crystal & space group & functional & result & expt. \\
\hline
hexagonal Ti$_3$Mo$_2$Au$_3$C$_4$ & P6$_3$/mmc, hexagonal & r2SCAN & volumetric mass density 10.69 g/cc; ΔE vs. competing phases 43 meV per atom; cohesion energy 6.00 eV/atom; N(E$_F$) 0.47 per eV per atom & - \\
tetragonal W$_8$ZnSi & P4/nmm, tetragonal & r2SCAN & volumetric mass density 16.98 g/cc; ΔE vs. competing phases 131 meV per atom; cohesion energy 6.90 eV/atom; N(E$_F$) 0.62 per eV per atom & - \\
tetragonal LiMgNiScO$_4$ & P4/mmm, tetragonal & r2SCAN+U & volumetric mass density 4.38 g/cc; ΔE vs. competing phases 63 meV per atom & - \\
HgCd2O3 & R-3m & r2SCAN & volumetric mass density 8.68 g/cc; ΔE vs. competing phases 7 meV per atom; cohesion energy 2.83 eV/atom & - \\
monoclinic SrLa$_2$Ga$_2$ZrN$_6$ & Cc, monoclinic & r2SCAN+rVV10 & volumetric mass density 6.35 g/cc; ΔE vs. competing phases 91 meV per atom; cohesion energy 5.51 eV/atom & - \\
Cu16Zn8Sn7AsPTe7Se24 & Cm & HSEsol & volumetric mass density 5.79 g/cc & - \\
orthorhombic GaGe$_2$Si$_{15}$Te$_2$ & Cmc2$_1$, orthorhombic & r2SCAN+D4 & volumetric mass density 3.33 g/cc; ΔE vs. competing phases 27 meV per atom & - \\
CuZnTi4N3 & P3m1 & OFR2 & volumetric mass density 5.97 g/cc; N(E$_F$) 0.30 per eV per atom & - \\
cubic LiTiZn$_2$ & Fm$\bar{3}$m, cubic & r2SCAN & volumetric mass density 5.29 g/cc; ΔE vs. competing phases 117 meV per atom; cohesion energy 2.42 eV/atom; N(E$_F$) 0.43 per eV per atom & - \\
La2ZnTiO6 & P21/c & r2SCAN & volumetric mass density 6.54 g/cc; ΔE vs. competing phases -2 meV per atom; cohesion energy 6.38 eV/atom & - \\
hexagonal CsZnP & P$\bar{6}$m2, hexagonal & r2SCAN & volumetric mass density 4.49 g/cc; cohesion energy 2.39 eV/atom & - \\
tetragonal LiBaAgSnS$_4$ & I$\bar{4}$, tetragonal & r2SCAN & volumetric mass density 4.23 g/cc; ΔE vs. competing phases 3 meV per atom; cohesion energy 3.88 eV/atom & - \\
MnTeO5 & P21/c & r2SCAN+U & volumetric mass density 6.00 g/cc; ΔE vs. competing phases 87 meV per atom & - \\
hexagonal TiTcSi & P$\bar{6}$2m, hexagonal & r2SCAN & volumetric mass density 6.78 g/cc; ΔE vs. competing phases -234 meV per atom; cohesion energy 6.10 eV/atom; N(E$_F$) 0.26 per eV per atom & - \\
tetragonal YPaO$_4$ & I4$_1$/amd, tetragonal & r2SCAN & volumetric mass density 8.26 g/cc; ΔE vs. competing phases -156 meV per atom; cohesion energy 7.66 eV/atom & - \\
orthorhombic YAu$_3$ & Pmmn, orthorhombic & r2SCAN & volumetric mass density 14.23 g/cc; ΔE vs. competing phases -27 meV per atom; cohesion energy 4.36 eV/atom; N(E$_F$) 0.32 per eV per atom & - \\
tetragonal NaMgP & P4/nmm, tetragonal & r2SCAN & volumetric mass density 2.04 g/cc; ΔE vs. competing phases 5 meV per atom; cohesion energy 2.82 eV/atom & - \\
cubic ZrRuTe & F$\bar{4}$3m, cubic & r2SCAN+rVV10 & volumetric mass density 8.61 g/cc; cohesion energy 5.89 eV/atom & - \\
Lu7GeNb7WO32 & P2 & r2SCAN & volumetric mass density 7.65 g/cc; ΔE vs. competing phases 30 meV per atom; cohesion energy 6.93 eV/atom & - \\
orthorhombic SnGeTeSe & Pmc2$_1$, orthorhombic & optB86b-vdW & volumetric mass density 6.03 g/cc; ΔE vs. competing phases 21 meV per atom & - \\
orthorhombic bismuth monoselenide & Cmcm, orthorhombic & r2SCAN+rVV10 & volumetric mass density 8.82 g/cc; cohesion energy 2.82 eV/atom; N(E$_F$) 0.474 per eV per atom & BiSe (P-3m1): density = 7.98 g/cm³ \\
Sm18Si4As17 & P-3m1 & r2SCAN & volumetric mass density 6.85 g/cc; N(E$_F$) 0.125 per eV per atom & - \\
CsSc2ThTe2 & P-3m1 & r2SCAN & volumetric mass density 5.93 g/cc; ΔE vs. competing phases 352 meV per atom; cohesion energy 3.86 eV/atom; N(E$_F$) 0.79 per eV per atom & - \\
tetragonal TiW$_2$Au & P4/nmm, tetragonal & r2SCAN & volumetric mass density 15.46 g/cc; ΔE vs. competing phases 42 meV per atom; cohesion energy 6.21 eV/atom; N(E$_F$) 0.50 per eV per atom & - \\
rhombohedral LiMgHf$_3$N$_4$ & R3m, rhombohedral & r2SCAN & volumetric mass density 10.40 g/cc; ΔE vs. competing phases 187 meV per atom; cohesion energy 6.06 eV/atom; N(E$_F$) 0.28 per eV per atom & - \\
Tl3AsS3 & R3m & r2SCAN+rVV10 & volumetric mass density 7.04 g/cc; ΔE vs. competing phases -26 meV per atom; cohesion energy 3.16 eV/atom & density = 7.04 g/cm³ (ellisite, X-ray density, X-ray diffraction) \\
rhombohedral La$_{12}$Sn$_3$TcO$_{24}$ & R$\bar{3}$, rhombohedral & r2SCAN & volumetric mass density 6.00 g/cc; ΔE vs. competing phases 150 meV per atom; cohesion energy 6.37 eV/atom & - \\
monoclinic LiBiMg$_7$Sn$_3$O$_{16}$ & P2, monoclinic & r2SCAN & volumetric mass density 5.09 g/cc; ΔE vs. competing phases 9 meV per atom; cohesion energy 4.86 eV/atom & - \\
tetragonal AgCuAuTaTe$_4$ & P$\bar{4}$2m, tetragonal & r2SCAN+rVV10 & volumetric mass density 7.55 g/cc; ΔE vs. competing phases 13 meV per atom; cohesion energy 3.91 eV/atom & - \\
orthorhombic MnIrO$_4$ & Cmmm, orthorhombic & r2SCAN & volumetric mass density 8.56 g/cc; ΔE vs. competing phases 35 meV per atom; cohesion energy 5.06 eV/atom; N(E$_F$) 0.26 per eV per atom & - \\
monoclinic zinc titanium nitride & P2$_1$, monoclinic & r2SCAN+rVV10 & volumetric mass density 4.92 g/cc; ΔE vs. competing phases 39 meV per atom; cohesion energy 5.11 eV/atom & - \\
tetragonal AgZn$_2$BSe$_4$ & I$\bar{4}$2m, tetragonal & r2SCAN & volumetric mass density 5.60 g/cc; ΔE vs. competing phases 27 meV per atom; cohesion energy 3.25 eV/atom & - \\